Compound	Space group	Functional	Remark	Hole mass (harmonic mean over directions) [m_e]
Zn₈N₄H₃F	C222	DFT (r2SCAN)	-	0.523
lithium sodium lead bromide LiNaPb₂Br₆	R3	DFT (PBEsol)	-	1.198
InAsS₃	Immm	DFT (PBEsol)	doubtful: it relaxed to a cell whose proportions differ from the given one's by over 8%	0.686
InSbS₄	P2/m	r2SCAN-L	-	0.836